DFT results

DFT-r2SCAN gives Ag8Al7Sn (Cm) (far configuration) a density of states within about 0.4 eV of the Fermi level of 0.270 states/eV per atom.

r2SCAN+D3(BJ)+SOC predicts that a sheet of MoSSe (R3m) (1 layer) (remark: doubtful) has an ionization potential of 6.16 eV.

r2SCAN+D3(BJ) predicts that Sc2InAlN4(110) (P4mm) (6.7 Å thick film) has a calculated smallest direct gap of 1.696 eV.

r2SCAN+SOC predicts that an Ag_Au center (site 1 of 4) in Au4In3Sn3 (P3m1) (substitution level 1/12) (remark: doubtful: it includes the strain energy of another functional's geometry) has a substitution energy of 0.68 eV.

optB88-vdW gives a neutral V_Ba center in Ba2GeTe5 (Cm) (32-atom supercell) a density of states within about 0.4 eV of the Fermi level of 0.375 states/eV per atom.

DFT-r2SCAN gives LaScSe2(11-20) (R-3m) (11.9 Å thick film) a surface energy of 0.87 J/m2.

SG4 predicts that AgSnBi(10-11) (R-3m) (11.5 Å thick film) has a calculated band gap of 0.00 eV.

DFT-r2SCAN gives the (100) surface of Y2Sc2CSb2 (I4/mmm) (6.7 Å film) a density of states within about 0.2 eV of the Fermi level of 0.691 states/eV per atom.